Computed values

We ran DD-r²SCAN on substitutional Au on the Si site (Au_Si) in 4H-carborundum (Si(h) site, total magnetization 3 μ_B (q = 0) and 2 μ_B (q = -1)) (remark: such values missed their lab check) and found that its vertical transition energy for radiative electron capture, initial charge state 0 is 1.51 eV, its vertical excitation energy from the defect level to the CBM, initial charge state -1 is 2.05 eV, its vertical PL energy, valence band hole captured by the defect at q = -1 is 1.46 eV and its Franck-Condon photoionization energy for hole release from charge 0 is 1.99 eV. We ran DD-r²SCAN on substitutional Mo on the Hf site (Mo_Hf) in m-hafnium(IV) oxide (M_tot = 0 μ_B at q = +2, M_tot = 1 μ_B at q = +1) (remark: the host also self-traps holes; such values missed their lab check) and found that its vertical PL energy, valence band hole captured by the defect at q = +1 is 1.29 eV and its Franck-Condon photoionization energy for hole release from charge +2 is 3.23 eV. We ran r2SCAN on Hf on C's site in C (space group Fd-3m) (net spin 0 μB at charge 0 and 1 μB at charge -1) (remark: one charge would lose its carrier to a band; such energies were too low in their lab check) and found that its vertical PL energy, valence band hole captured by the defect at q = -1 is 4.36 eV. When a Fe interstitial defect (Fe_i) in elemental silicon-I (M_tot = 3 μ_B at q = +1, M_tot = 2 μ_B at q = 0) is calculated with r2SCAN (remark: this level is far from its measurements; such energies were too low in their lab check), the vertical transition energy for radiative electron capture, initial charge state +1 is 0.55 eV, the vertical excitation energy from the defect level to the CBM, initial charge state 0 is 0.71 eV, the vertical PL energy, valence band hole captured by the defect at q = 0 is 0.06 eV and the Franck-Condon photoionization energy for hole release from charge +1 is 0.22 eV. When a N antisite on the Ga site (N_Ga) in wurtzite gallium mononitride (space group P63mc, hexagonal) (M_tot = 1 μ_B at q = +3, M_tot = 0 μ_B at q = +2) is calculated with r2SCAN (remark: one charge would lose its carrier to a band; such energies were too low in their lab check), the vertical transition energy for radiative electron capture, initial charge state +3 is 1.91 eV and the Franck-Condon photoionization energy for hole release from charge +3 is 0.45 eV. When a Rh interstitial defect (Rh_i) in sapphire (aluminum(III) oxide) (M_tot = 1 μ_B at q = +2, M_tot = 2 μ_B at q = +1) is calculated with DD-r²SCAN (remark: such values missed their lab check), the vertical transition energy for radiative electron capture, initial charge state +2 is 3.57 eV, the vertical excitation energy from the defect level to the CBM, initial charge state +1 is 7.00 eV, the vertical PL energy, valence band hole captured by the defect at q = +1 is 3.15 eV and the Franck-Condon photoionization energy for hole release from charge +2 is 6.58 eV. When a vacancy of In in bixbyite In2O3 (space group Ia-3) (on the In site with 6 O neighbours at a mean 2.18 Å, net spin 1 μB at charge -2 and 0 μB at charge -3, in a metastable form at charge -2) is calculated with HISS (remark: one charge is never the lowest (negative U); the host also self-traps holes; such values missed their lab check), the vertical PL energy, valence band hole captured by the defect at q = -3 is 1.02 eV. We ran HISS on the Mg–H complex (Mg_Si–H_i) in low quartz (silicon(IV) oxide) (μ_tot(q = +1) = 0 μB, μ_tot(q = 0) = 1 μB, q = 0 in a metastable atomic configuration) (remark: it has rearranged away from the named sites; a lower electronic state was found; such values missed their lab check) and found that its vertical transition energy for radiative electron capture, initial charge state +1 is 1.16 eV and its Franck-Condon photoionization energy for hole release from charge +1 is 7.81 eV. We ran HISS on substitutional N on the O site (N_O) in β-gallium sesquioxide (O site, CN = 3 (Ga), d_avg = 1.87 Å, M = 1 μB (q = 0), 0 μB (q = -1), metastable at q = -1) (remark: such values missed their lab check) and found that its vertical transition energy for radiative electron capture, initial charge state 0 is 0.48 eV and its vertical excitation energy from the defect level to the CBM, initial charge state -1 is 2.86 eV. When substitutional Co on the Hf site (Co_Hf) in ordered Hf0.5Zr0.5O2 (space group Pc, monoclinic) (μ_tot(q = +1) = 4 μB, μ_tot(q = 0) = 5 μB, q = +1 in a metastable atomic configuration) is calculated with DD-r²SCAN (remark: the same atoms are lower as another defect; may be a broken-symmetry spin state; such values missed their lab check), the vertical transition energy for radiative electron capture, initial charge state +1 is 4.26 eV. When the Si–vacancy complex (Si_N–Va_N) in β-trisilicon tetranitride (space group P63/m, hexagonal) (3-fold Si-coordinated N site (mean distance 1.73 Å) and 3-fold Si-coordinated N site (mean distance 1.74 Å), total magnetic moment 0 μB for q = +2 and 1 μB for q = +1, metastable configuration for q = +1) is calculated with r2SCAN (remark: such energies were too low in their lab check), the vertical transition energy for radiative electron capture, initial charge state +2 is 1.91 eV, the vertical excitation energy from the defect level to the CBM, initial charge state +1 is 3.75 eV, the vertical PL energy, valence band hole captured by the defect at q = +1 is 1.24 eV and the Franck-Condon photoionization energy for hole release from charge +2 is 3.08 eV. When substitutional Ru on the Zr site (Ru_Zr) in monoclinic zirconium(IV) oxide (space group P21/c, monoclinic) (M_tot = 2 μ_B at q = +2, M_tot = 3 μ_B at q = +1) is calculated with DD-r²SCAN (remark: the spin is unsure; a lower electronic state was found; such values missed their lab check), the vertical transition energy for radiative electron capture, initial charge state +2 is 3.76 eV.